Calculated properties

Compound, Case, Functional, Remark, "Log10 of the Eyring rate per bond in s⁻¹ (80 °C, 1 mol/L of preassociated etchant)", "Log10 of the Eyring rate per bond in s⁻¹ (160 °C, 1 mol/L of preassociated etchant)"
H3PO4-induced splitting of Si(OSiH3)3-OH (SiO2 model cluster) at its Si–O bond with H3O⁺ as co-reactant under aqueous conditions, "reactants plus 3 explicit H2O, preformed etchant complex conc. 1 M, associative mechanism", LC-ωPBE-D3(BJ)/SMD//B3LYP-D4, this method missed its lab check; the change with temperature is unreliable, 1.8, 1.8